First-principles data

formula, symmetry, system, method, remark, electronic DOS in a window of about ±0.4 eV centered on the Fermi energy [states/eV per atom]
orthorhombic Zr₂ScRhCu₂Al₃, Amm2, -, BLYP, "doubtful: the average over energy may be far from the value at the Fermi level itself, and can even change the other way", 0.799
cubic Ti₆Ir₇Al₁₆, Fm3̄m, "V_Ir⁰ (site 1 of 2), 29 atoms per supercell", optB88-vdW, -, 0.480
BaLa2Zn3, P4/mmm, -, r²SCAN, -, 0.848
tetragonal BaPtN, P4₂/mmc, "Pb_Pt, 1 of 8 replaced", r²SCAN, -, 0.396